{"formula": "tetragonal AgNi2Sc", "sg": "P4/mmm, #123", "xc": "DFT-HSE06", "ΔEf [eV atom⁻¹]": -0.26}
{"formula": "rhombohedral Co3NiPd", "sg": "R3m, #160", "xc": "r2SCAN-L", "near-Fermi-level density of states (DOS, window half-width ≈ 0.4 eV) [states/eV per atom]": 1.075, "spin polarization ratio near the Fermi energy [%]": -70.09, "maximum site-projected spin moment [μB]": 1.816}
{"formula": "YSc3Rh4Te4", "sg": "P-43m", "xc": "DFT-HSE06", "ΔEf [eV atom⁻¹]": -1.38}
{"formula": "Mg2SiO4", "sg": "Fd-3m", "case": "Ir substituting for Mg, 1 in 8", "xc": "vdW-DF2", "remark": "doubtful: it includes the strain energy of another functional's geometry", "energy of substitution [eV]": 7.42}
{"formula": "tetragonal AlMoTaW", "sg": "I4/mmm, #139", "xc": "LAK", "remark": "doubtful: it includes the strain energy of another functional's geometry", "ΔH_mix relative to Ta2WAl (P4/mmm) and Mo2WAl (P4/mmm) [meV/atom]": 59.49}
{"formula": "rhombohedral B6C", "sg": "R-3m, #166", "case": "Ga substituting for B (GaB) (next to 1 C), 1 in every 48 substituted", "xc": "DFT-r2SCAN", "near-Fermi-level density of states (DOS, window half-width ≈ 0.4 eV) [states/eV per atom]": 0.128}
{"formula": "Zr3Rh2PdAl3", "sg": "P-62m", "case": "(10-10) surface, 18.5 Å film", "xc": "r2SCAN+SOC", "remark": "doubtful: it includes the strain energy of another functional's geometry", "γ_surf [J m-2]": 2.18}
{"formula": "(001)-oriented orthorhombic In2P4Sr3 surface", "sg": "Pnnm, #58", "case": "4.3 Å slab", "xc": "DFT-r2SCAN", "E_vac − E_CBM [eV]": 2.63}
{"formula": "Sc5Sb4Bi", "sg": "Immm", "xc": "optB88-vdW", "remark": "doubtful: it includes the strain energy of another functional's geometry", "ΔEf [eV atom⁻¹]": -0.95}
{"formula": "MgCd3Zn2Te6", "sg": "Cm", "xc": "DFT-r2SCAN", "cell volume per atom [Å^3/atom]": 32.7}
{"formula": "(110)-oriented orthorhombic MgO3V surface", "sg": "Cmcm, #63", "case": "14.0 Å slab", "xc": "DFT (LDA)", "net spin moment [μB per atom]": 0.20}
{"formula": "β-Ge3N4", "sg": "P63/m", "xc": "DFT-HSE06", "theoretical maximum gap around the Fermi energy [eV]": 3.712, "theoretical HOMO-LUMO energy gap ΔEHL [eV]": 3.712}
{"formula": "(010)-oriented monoclinic As2NNi2Sr2 surface", "sg": "C2/m, #12", "case": "9.9 Å slab", "xc": "DFT-r2SCAN", "γ_surf [J m-2]": 1.03}
{"formula": "Ir8Pd", "sg": "I4/mmm", "case": "(110) surface, 11.5 Å film", "xc": "PBEsol+DMFT", "largest long-lived d-shell local moment in the paramagnetic state [μB]": 0.044, "maximum equal-time d-shell moment [μB]": 0.852, "quasiparticle mass enhancement factor m*/mb": 1.006}
{"formula": "monoclinic CdCu2GeS3Te", "sg": "Cm, #8", "case": "P substituting for S (PS) (site 1 of 2), 1 in every 12 substituted", "xc": "DFT (LDA)", "remark": "doubtful: it includes the strain energy of another functional's geometry", "energy of substitution [eV]": 1.34}
{"formula": "(010)-oriented orthorhombic Co5IrSc6 surface", "sg": "Cmmm, #65", "case": "6.6 Å slab", "xc": "BEEF-vdW", "remark": "doubtful: it includes the strain energy of another functional's geometry", "γ_surf [J m-2]": 1.85}